{"formula": "Fe2PdPtSi2", "sg": "P4mm, tetragonal", "xc": "r2SCAN", "density of states within about 0.4 eV of the Fermi energy [states/eV per atom]": 0.516, "near-EF spin polarization [%]": -63.28, "largest atomic spin magnetic moment [μ_B]": 2.234}